First-principles data

gaseous TaO(OH)(OtBu)2⁺, doublet, cation of: bis(tert-butoxo)(hydroxo)oxotantalum / ωB97X-D3(BJ) / Hirshfeld spin population on the hydroxo ligand 0.00 / Hirshfeld spin population on each tert-butoxo ligand 0.04